[rev-vdW-DF2] α-cristobalite SiO2(101) surface with 4.9 single silanol groups per nm², band of the Si-O stretch of OH bonded to Al and Si (one mode per cell) at the reacting site before the step Al-O-H* + Hf(NMe2)4 → Al-O-Hf(NMe2)3* + HNMe2 (earlier: AlMe3 monomer binds at O-H and loses Me as CH4, then H2O replaces the grafted group's Me with OH, releasing CH4 (twice)), slab model with a cell area of 1.6 nm²: average length of the bonds undergoing the stretching vibration = 1.705 Å